First-principles data

Calculations on Bi1 K2 Li4 Sb1 (Pmm2, no. 25) with r²SCAN+rVV10 shifted to the HSE06 gap yield a refractive index at long wavelengths of 2.61, an electronic permittivity of 6.82, a refractive index at 589 nm of 3.21, a birefringence at long wavelengths of 0.015, a birefringence at 589 nm of 0.427 and an onset of direct absorption at 1 per μm of 1.71 eV.
Calculations on Br6 Rb2 V1 (Immm, no. 71) with r²SCAN+U+rVV10 shifted to the HSE06 gap yield a refractive index at long wavelengths of 2.14, an electronic permittivity of 4.58, a refractive index at 589 nm of 2.95, a birefringence at long wavelengths of 0.117, a birefringence at 589 nm of 0.156 and an onset of direct absorption at 1 per μm of 1.81 eV.
Calculations on cotunnite-type tin(II) chloride with r²SCAN+rVV10 shifted to the HSE06 gap yield a refractive index at long wavelengths of 2.20, an electronic permittivity of 4.84, a refractive index at 589 nm of 2.30, a birefringence at long wavelengths of 0.093, a birefringence at 589 nm of 0.104 and a Abbe number of 18.
Calculations on Cl5 Li4 Na1 (C2/m, no. 12) with r²SCAN shifted to the HSE06 gap yield a refractive index at long wavelengths of 1.68, an electronic permittivity of 2.82, a refractive index at 589 nm of 1.70, a birefringence at long wavelengths of 0.001, a birefringence at 589 nm of 0.001 and a Abbe number of 51.
Calculations on C18H18Cl2F4N2Pd (P-1, no. 2) with r²SCAN+rVV10 shifted to the HSE06 gap yield a refractive index at long wavelengths of 1.75, an electronic permittivity of 3.05, a refractive index at 589 nm of 1.79, a birefringence at long wavelengths of 0.179, a birefringence at 589 nm of 0.199 and a Abbe number of 25.
With r²SCAN+rVV10 shifted to the HSE06 gap, we obtain for Cs2 Se4 Te1 (C2/m, no. 12) a refractive index at long wavelengths of 2.67, an electronic permittivity of 7.12, a refractive index at 589 nm of 3.40, a birefringence at long wavelengths of 0.555, a birefringence at 589 nm of 0.844 and an onset of direct absorption at 1 per μm of 1.90 eV.
With r²SCAN+U+rVV10 shifted to the HSE06 gap, we obtain for Rb2KCrI6 (R-3) a refractive index at long wavelengths of 2.00, an electronic permittivity of 3.99, a refractive index at 589 nm of 2.29, a birefringence at long wavelengths of 0.009, a birefringence at 589 nm of 0.061 and an onset of direct absorption at 1 per μm of 2.22 eV.
With r²SCAN shifted to the HSE06 gap, we obtain for Au2 H6 K1 Rb3 (P-3m1, no. 164) a refractive index at long wavelengths of 1.83, an electronic permittivity of 3.36, a refractive index at 589 nm of 1.92, a birefringence at long wavelengths of 0.117, a birefringence at 589 nm of 0.145 and a Abbe number of 11.
With r²SCAN+rVV10 shifted to the HSE06 gap, we obtain for Cs2Rb2BeAs2 (R-3m) a refractive index at long wavelengths of 2.22, an electronic permittivity of 4.94, a refractive index at 589 nm of 2.65, a birefringence at long wavelengths of 0.272, a birefringence at 589 nm of 0.521 and an onset of direct absorption at 1 per μm of 2.17 eV.
With r²SCAN shifted to the HSE06 gap + SOC, we obtain for Cs5TlF6 (C2/m) a refractive index at long wavelengths of 1.60, an electronic permittivity of 2.57, a refractive index at 589 nm of 1.62, a birefringence at long wavelengths of 0.001, a birefringence at 589 nm of 0.001 and a Abbe number of 45.
Calculations on Na4BeAlSi4O12Cl (I-4) with r²SCAN shifted to the HSE06 gap yield a refractive index at long wavelengths of 1.49, an electronic permittivity of 2.22, a refractive index at 589 nm of 1.50, a birefringence at long wavelengths of 0.011, a birefringence at 589 nm of 0.012 and a Abbe number of 71. Experimentally, Na4BeAlSi4O12Cl (I-4) has a refractive index of 1.495 (tugtupite, at 589 nm) and a size of the birefringence of 0.006 (tugtupite, single crystal, at 589 nm).
Calculations on Rb2CrF8 (C2/m) with r²SCAN shifted to the HSE06 gap yield a refractive index at long wavelengths of 1.55, an electronic permittivity of 2.40, a refractive index at 589 nm of 1.60, a birefringence at long wavelengths of 0.123, a birefringence at 589 nm of 0.145 and an onset of direct absorption at 1 per μm of 2.39 eV.
With r²SCAN+rVV10 shifted to the HSE06 gap, we obtain for Au1 Ba1 Li1 S2 (P2/c, no. 13) a refractive index at long wavelengths of 2.34, an electronic permittivity of 5.45, a refractive index at 589 nm of 2.48, a birefringence at long wavelengths of 0.203, a birefringence at 589 nm of 0.252 and a Abbe number of 12.
With r²SCAN+rVV10 shifted to the HSE06 gap, we obtain for Cl6 Rb1 Ru1 (Cccm, no. 66) a refractive index at long wavelengths of 2.24, an electronic permittivity of 5.03, a refractive index at 589 nm of 3.36, a birefringence at long wavelengths of 0.047, a birefringence at 589 nm of 0.241 and an onset of direct absorption at 1 per μm of 2.00 eV.
With r²SCAN+U shifted to the HSE06 gap, we obtain for In1 Mg1 O4 V1 (P41, no. 76) a refractive index at long wavelengths of 1.93, an electronic permittivity of 3.72, a refractive index at 589 nm of 1.98, a birefringence at long wavelengths of 0.046, a birefringence at 589 nm of 0.063 and a Abbe number of 18.
With r²SCAN+rVV10 shifted to the HSE06 gap, we obtain for C17H15ClO3S (P-1, no. 2) a refractive index at long wavelengths of 1.81, an electronic permittivity of 3.28, a refractive index at 589 nm of 1.86, a birefringence at long wavelengths of 0.254, a birefringence at 589 nm of 0.287 and a Abbe number of 21.